Computed values

body-centered cubic silver(I) phosphate, -0.8% axial strain in the [001] direction by HSE06 -> computed energy gap 1.79 eV